Simulation summary

Compound  Space group  System  Functional  E_surf [J/m²]
GaInN2(101) slab  I-42d  a half layer of N termination above In  DFT (r2SCAN)  2.27
Pd2SmGe2(101) slab  I4/mmm  a half layer of Sm termination above Pd  DFT (r2SCAN)  1.35
Ag2SrBa(100) slab  Amm2  a half layer of SrAg termination above BaAg  DFT (r2SCAN)  0.63
Ta3N5  Cmcm  (001) surface, ending in half a plane of TaN over N  DFT (r2SCAN)  1.56
In2Cu2O5(110) slab  Pna21  O termination above Cu, InO (out of In2O) and InO3  DFT (r2SCAN)  1.18
UPb2TeO8(001) slab  P21/c  O termination above Pb  DFT (r2SCAN)  0.64
AuCa(110) slab  Cmcm  Ca termination above Au  DFT (r2SCAN)  0.81
NdRh2Ge2  I4/mmm  (101) surface, ending in half a plane of Nd over Rh  DFT (r2SCAN)  1.62
AuLa5Se4(011) slab  Immm  a half layer of Au termination above La  r²SCAN+rVV10  1.03
K2InCl5·H2O(100) slab  Pnma  2 H termination above O, Cl and 2 Cl  DFT (r2SCAN)  0.19
CaGe(110) slab  Cmcm  Ca termination above Ge  DFT (r2SCAN)  1.05
LaSe2(001) slab  P21/c  LaSe2 termination above LaSe2, LaSe2, LaSe2 and LaSe  r²SCAN+rVV10  0.93
BePd3(001) slab  Cmcm  Pd termination above PdBe  DFT (r2SCAN)  1.69
C14H13AgBF4N5(010) slab  P-1  H (out of HF) termination above F, F (out of HF) and H  r²SCAN+rVV10  0.15
Ru2Lu5O12(11-1) slab  C2/m  Lu termination above 2 O  DFT (r2SCAN)  1.32
Y2Si4CN6(010) slab  P21/c  Si termination above 2 N  DFT (r2SCAN)  1.80
fluorite-type Al2Au(100) slab  -  a half layer of Au termination above 2 Al  DFT (r2SCAN)  1.58
AuPrSb2(112) slab  P4/nmm  Sb termination above Pr2Au2Sb2  r²SCAN+rVV10  0.90
Cd2Ba2Sb3(111) slab  C2/m  Ba termination above Cd  r²SCAN+rVV10  0.55
Nb2VSe4  C2/m  (100) surface, ending in half a plane of V over Se  DFT (r2SCAN)  0.87
YbPo(110) slab  Fm-3m  a half layer of YbPo termination above YbPo  r²SCAN+rVV10  0.71
Y2NS  R-3m  (10-11) surface, ending in half a plane of N over Y  DFT (r2SCAN)  1.35
α′-InAg3(110) slab  Pm-3m  a half layer of AgIn termination above 2 Ag  DFT (r2SCAN)  0.91
CaPtGa  Pnma  (100) surface, ending in Ca over Ga  DFT (r2SCAN)  1.07